r²SCAN+rVV10 run on organosilicate glass (SiCOH) with CH3/Si = 1 (Si22C22O33H66 model), reaction Si-CH3 + CH3OH → Si-OCH3 + CH4 of one molecule with one Si-CH3 bond, saddle-point configuration for a single 1.84 Å bond chosen for a low saddle-point energy, nearest neighbours 3 O and 1 C for the attacked Si, 3 H and 1 Si for the leaving C, angles to the bond at the latter 111°, 111° and 112° (remark: the glass is a bond-switching model) finished: imaginary wavenumber with the rest of the glass held still = 887 cm-1, distance from the attacked Si to the leaving C = 2.13 Å, distance from the attacked Si to the molecule's O = 1.88 Å, distance from the molecule's O to the transferred H = 1.31 Å, distance from the leaving C to the transferred H = 1.29 Å
r²SCAN+rVV10 run on amorphous SiOCN containing 11 atomic percent hydrogen (modeled as Si40O40N18C10H14), reaction Si-C + CH3OH → Si-OCH3 + H-C of one molecule with one Si-C bond, at one 1.91 Å bond picked for a low transition state, with the attacked Si bonded to 1 O and 3 C, and the leaving C to 4 Si at angles of 106°, 107° and 122° to the bond, at the transition state (remark: the glass is a bond-switching model) finished: imaginary wavenumber with the rest of the glass held still = 867 cm-1, distance from the attacked Si to the leaving C = 2.35 Å, distance from the attacked Si to the molecule's O = 1.83 Å, distance from the molecule's O to the transferred H = 1.28 Å, distance from the leaving C to the transferred H = 1.31 Å
r²SCAN+rVV10 run on amorphous ZnSnO3 network, reaction Zn-O + NH3 → Zn-NH2 + H-O of one molecule with one Zn-O bond, at one 2.1 Å bond picked as typical, with the attacked Zn bonded to 6 O, and the leaving O to 3 Zn and 1 Sn at angles of 89°, 107° and 148° to the bond, at the transition state (remark: a learned potential made the glass; other bonds change too) finished: imaginary wavenumber with the rest of the glass held still = 273 cm-1, distance from the attacked Zn to the leaving O = 2.81 Å, distance from the attacked Zn to the molecule's N = 2.41 Å, distance from the molecule's N to the transferred H = 1.28 Å, distance from the leaving O to the transferred H = 1.17 Å
r²SCAN+rVV10 run on amorphous Al2SiO5 network, reaction Si-O + H2 → Si-H + H-O of one molecule with one Si-O bond, saddle point for a typical Si–O bond (1.64 Å), Si coordinated by 4 O, leaving O coordinated by 1 Si and 2 Al, angles to the bond 128° and 132° (remark: a learned potential made the glass; other bonds change too) finished: imaginary wavenumber with the rest of the glass held still = 682 cm-1, distance from the attacked Si to the leaving O = 1.98 Å, distance from the attacked Si to the molecule's attacking H = 1.55 Å, distance from the molecule's attacking H to the transferred H = 1.07 Å, distance from the leaving O to the transferred H = 1.16 Å
r²SCAN+rVV10 run on amorphous GeO2 network, reaction Ge-O + HBr → Ge-Br + H-O of one molecule with one Ge-O bond, at the transition state, at one 1.74 Å Ge–O bond picked for a low product, with the attacked Ge bonded to 4 O, and the leaving O to 2 Ge at 136° to the bond (remark: a learned potential made the glass; the attacked bond doesn't fully break) finished: imaginary wavenumber with the rest of the glass held still = 348 cm-1, distance from the attacked Ge to the leaving O = 1.83 Å, distance from the attacked Ge to the molecule's Br = 2.97 Å, distance from the molecule's Br to the transferred H = 1.74 Å, distance from the leaving O to the transferred H = 1.19 Å
r²SCAN+rVV10 run on BPSG dielectric containing three boron and two phosphorus atoms per 14 silicon atoms (represented by Si28B6P4O75), reaction P-O + H2S → P-SH + H-O of one molecule with one P-O bond, at the TS of one bond taken as typical, 1.57 Å long, attacked P 4-fold coordinated by O, leaving O attached to 1 P and 1 Si at 123° from the bond (remark: the glass is a bond-switching model) finished: imaginary wavenumber with the rest of the glass held still = 864 cm-1, distance from the attacked P to the leaving O = 1.87 Å, distance from the attacked P to the molecule's S = 2.33 Å, distance from the molecule's S to the transferred H = 1.49 Å, distance from the leaving O to the transferred H = 1.36 Å
r²SCAN+rVV10 run on amorphous SrTiO3 network, reaction Sr-O + H2 → Sr-H + H-O of one molecule with one Sr-O bond, transition state, typical 2.48 Å bond, attacked Sr [6 O], leaving O [1 Ti, 3 Sr, 99°, 110° and 149° to the bond] (remark: a learned potential made the glass; other bonds change too; reducing the cations instead may be far more favourable; the attacked bond doesn't fully break) finished: imaginary wavenumber with the rest of the glass held still = 313 cm-1, distance from the attacked Sr to the leaving O = 3.25 Å, distance from the attacked Sr to the molecule's attacking H = 2.41 Å, distance from the molecule's attacking H to the transferred H = 1.56 Å, distance from the leaving O to the transferred H = 0.97 Å
r²SCAN+rVV10 run on amorphous InGaZnO4, reaction Zn-O + NH3 → Zn-NH2 + H-O of one molecule with one Zn-O bond, at one 1.97 Å bond picked as typical, with the attacked Zn bonded to 5 O, and the leaving O to 1 Ga, 1 Zn and 1 In at angles of 99° and 126° to the bond, at the transition state (remark: a learned potential made the glass; other bonds change too; the attacked bond doesn't fully break) finished: imaginary wavenumber with the rest of the glass held still = 353 cm-1, distance from the attacked Zn to the leaving O = 2.03 Å, distance from the attacked Zn to the molecule's N = 2.56 Å, distance from the molecule's N to the transferred H = 1.53 Å, distance from the leaving O to the transferred H = 1.09 Å